* 2H-AlN, substitutional Ta on the Al site (Ta_Al), charge -1, spin 3/2, about Cs symmetry, nucleus: Al with 4 N at 1.82 to 1.90 Å, 3.21 Å from the atom with the most spin, mean of 2 alike: PBEsol on HSE06 geometries (remark: sensitive to the k-mesh) quadrupole coupling constant C_Q(²⁷Al) -3.31 MHz, spin-up minus spin-down electron count in the atom's Voronoi cell 0.027 electrons